Simulation summary

Within r2SCAN on r2SCAN+rVV10 geometries, a free-standing (111) film of 4 cation layers cut from monoclinic (P21/c) ZrO2 (bare) (remark: not checked against measurements) is found to have a surface formation energy (mean of both faces) of 1.34 J m-2, a ΔE vs. bulk monoclinic (P21/c) of 517.6 meV per cation and an absolute vacuum-level difference between the two surfaces of 0.00 eV.